Simulation summary

Task: estimate the rev-vdW-DF2 result for the band of the antisymmetric deformation of SiH3 bonded to Ge (2 modes per cell) at the reacting site after the step SiH3CH3(g) → SiH3* + CH3* (at neighbouring atoms of two dimers in one row (bare Ge and bare Ge)) on (001) face of silicon (2×1 structure, rest of the surface covered with H) (2.4 nm² surface cell) (remark: the product may have lower forms).
Answer: intensity-weighted band centre (harmonic) 908 cm⁻¹

Task: estimate the r2SCAN meta-GGA result for the complex formed by hydrogen at an interstitial site and carbon substituting for silicon (H_i–C_Si) in α-quartz silica (charge -1, C1 symmetry, local vibrational mode: the 2nd highest of 6, a bend or wag of H across its bond to C).
Answer: harmonic wavenumber 1489 cm⁻¹, harmonic LVM frequency (defect carbon as ¹³C instead of ¹²C) 1486 cm⁻¹ and ¹⁸O-labelled mode wavenumber in the harmonic approximation (label replacing one ¹⁶O at 1.41 Å from the C of the defect) 1487 cm⁻¹